First-principles data

TmCu2In in Fm-3m
functional: r2SCAN
mass density: 9.85 g/cm³
energy relative to competing phases: 35 meV per atom
Fermi-level density of states: 0.32 per eV per atom

4H-PbI2 in P63mc
functional: r²SCAN+rVV10
exfoliation energy: 11.2 meV/Å^2

Rb₃MoO₄(OH) in C2, No. 5
functional: r2SCAN
average volume per atom: 18.8 Å3/atom

CaFeO₃ in R3̄c, No. 167
functional: r²SCAN+U
mass density: 4.46 g/cm³
energy relative to competing phases: 9 meV per atom
Fermi-level density of states: 0.11 per eV per atom